LaMgAuAg (R3m) / DFT-LDA / density of states within about 0.2 eV of the Fermi level: 0.649 states/eV per atom / mean Fermi velocity: 5.139 10⁵ m/s
Al1 Co2 Ni1 (P4/mmm, tetragonal), [110] axis strained uniaxially by -1% / mBEEF / density of states within about 0.2 eV of the Fermi level: 0.470 states/eV per atom / mean Fermi velocity: 3.069 10⁵ m/s / spin polarisation near the Fermi level: -54.04 % / largest spin moment on one atom: 1.597 μB / energy relative to the unstrained cell: 1.324 meV/atom / uniaxial stress, positive in tension: -3.851 GPa
Pt5Ag (Cmmm) / BLYP / density of states within about 0.2 eV of the Fermi level: 1.294 states/eV per atom
C2 Ge1 Sn1 V2 (P3m1, trigonal) / TPSS (remark: doubtful: the cells may be in different spin or electronic states, so their differences needn't come from the stated change) / density of states within about 0.2 eV of the Fermi level: 0.831 states/eV per atom / spin polarisation near the Fermi level: -33.60 % / largest spin moment on one atom: 1.714 μB
As2 Li3 Sc1 (P-3m1, trigonal) / DFT (r2SCAN) / density of states within about 0.2 eV of the Fermi level: 0.030 states/eV per atom
Pb4 Si1 Sn5 (R3m, rhombohedral) / PBEsol+D3(BJ) / density of states within about 0.2 eV of the Fermi level: 0.194 states/eV per atom
As2 Au1 Ge1 (C2/m, monoclinic), biaxial ε_∥ = -0.75%, (010) plane / hybrid DFT (HSE06) / density of states within about 0.2 eV of the Fermi level: 0.246 states/eV per atom / mean Fermi velocity: 10.46 10⁵ m/s / energy relative to the unstrained cell: 0.994 meV/atom / mean in-plane stress, positive in tension: -1.181 GPa
Cu1 Pt2 Y2 (Immm, orthorhombic) / r2SCAN+rVV10 (remark: doubtful: the average over energy may be far from the value at the Fermi level itself, and can even change the other way) / density of states within about 0.2 eV of the Fermi level: 0.503 states/eV per atom
Au1 Hf3 (Pm-3n, cubic) / DFT (r2SCAN) / density of states within about 0.2 eV of the Fermi level: 0.841 states/eV per atom
Co2 Fe1 In4 (I4/mmm, tetragonal) / PBEsol+SOC (remark: doubtful) / density of states within about 0.2 eV of the Fermi level: 0.515 states/eV per atom / largest spin moment on one atom: 1.609 μB / largest orbital moment on one atom, in size: 0.072 μB
Hf1 Mg1 Zn2 (Fm-3m, cubic), lattice fixed to that of MgTiZn2 / DFT-LDA / density of states within about 0.2 eV of the Fermi level: 0.247 states/eV per atom / mean Fermi velocity: 6.469 10⁵ m/s
B1 In2 N1 P2 (Cm, monoclinic), [001] axis strained uniaxially by -0.75% / AM05 / density of states within about 0.2 eV of the Fermi level: 0.045 states/eV per atom
Ni2Co3 (R-3m) / DFT (r2SCAN) / density of states within about 0.2 eV of the Fermi level: 0.864 states/eV per atom / spin polarisation near the Fermi level: -69.15 % / largest spin moment on one atom: 1.950 μB
Ag1 Al1 Zn1 (P-6m2, hexagonal) / hybrid DFT (HSE06) / density of states within about 0.2 eV of the Fermi level: 0.329 states/eV per atom
YNiAs (P63/mmc) / hybrid DFT (HSE06) / density of states within about 0.2 eV of the Fermi level: 0.277 states/eV per atom
Cu1 Ti3 (P4/mmm, tetragonal) / DFT (r2SCAN) / density of states within about 0.2 eV of the Fermi level: 0.855 states/eV per atom / shear modulus (Hill average): 53.65 GPa / Young's modulus (Hill average): 140.9 GPa / elastic constant C11: 199.0 GPa / elastic constant C12: 67.85 GPa / elastic constant C13: 107.2 GPa
Al2In (C2/m) / optPBE-vdW / density of states within about 0.2 eV of the Fermi level: 0.463 states/eV per atom
Sc1 W4 Zr1 (F-43m, cubic), biaxial ε_∥ = -0.75%, (111) plane / vdW-DF3-opt2 / density of states within about 0.2 eV of the Fermi level: 0.669 states/eV per atom / energy relative to the unstrained cell: 2.259 meV/atom / mean in-plane stress, positive in tension: -2.655 GPa
Cu1 Pd2 Sc3 (P4/mmm, tetragonal) / DFT-LDA (remark: doubtful: the average over energy may be far from the value at the Fermi level itself, and can even change the other way) / density of states within about 0.2 eV of the Fermi level: 0.773 states/eV per atom
Au1 Li1 Si2 Sr1 (I-4m2, tetragonal) / r2SCAN+SOC / density of states within about 0.2 eV of the Fermi level: 0.326 states/eV per atom
vanadium aluminum carbide (R-3m, rhombohedral) / AM05 / density of states within about 0.2 eV of the Fermi level: 0.812 states/eV per atom / mean Fermi velocity: 2.494 10⁵ m/s
ω-Nb (P6/mmm) / r2SCAN+SOC / density of states within about 0.2 eV of the Fermi level: 0.944 states/eV per atom
Hf1 Mg1 Pd2 (Fm-3m, cubic), biaxial ε_∥ = +3%, (111) plane / DFT (PBEsol) / density of states within about 0.2 eV of the Fermi level: 0.577 states/eV per atom / mean Fermi velocity: 5.964 10⁵ m/s / energy relative to the unstrained cell: 20.26 meV/atom / mean in-plane stress, positive in tension: 6.299 GPa
ScZrNi2 (Amm2) / DFT (PBEsol) / density of states within about 0.2 eV of the Fermi level: 0.715 states/eV per atom / mean Fermi velocity: 3.204 10⁵ m/s / shear modulus (Hill average): 36.08 GPa / Young's modulus (Hill average): 98.87 GPa / Drude plasma energy (mean over directions): 3.776 eV / resistivity times mean free path, ρλ (mean over directions): 13.23 10⁻¹⁶ Ω m²
MgScY (I4mm) / hybrid DFT (HSE06) (remark: doubtful: the average over energy may be far from the value at the Fermi level itself, and can even change the other way) / density of states within about 0.2 eV of the Fermi level: 0.695 states/eV per atom
Al3 Co2 Ni1 (P4/mmm, tetragonal) / hybrid DFT (HSE06) / density of states within about 0.2 eV of the Fermi level: 0.217 states/eV per atom
Ti2Ge (P-62m) / DFT (PBEsol) / density of states within about 0.2 eV of the Fermi level: 0.598 states/eV per atom
C5 Cr1 Mo1 Si3 (R3m, rhombohedral) / DFT (r2SCAN) / density of states within about 0.2 eV of the Fermi level: 0.133 states/eV per atom / spin polarisation near the Fermi level: 15.38 % / largest spin moment on one atom: 1.962 μB
Nb6CN2 (P-31m) / BLYP / density of states within about 0.2 eV of the Fermi level: 0.395 states/eV per atom
SbTe5 (P2/m), +2% biaxial strain in the (001) plane / DFT-LDA / density of states within about 0.2 eV of the Fermi level: 0.558 states/eV per atom / mean in-plane stress, positive in tension: 0.754 GPa
WPtCd (P4/nmm), +3% biaxial strain in the (001) plane / LDA (VWN) / density of states within about 0.2 eV of the Fermi level: 0.563 states/eV per atom
C2 Ge3 Pb3 (Cm, monoclinic) / DFT (PBEsol) / density of states within about 0.2 eV of the Fermi level: 0.349 states/eV per atom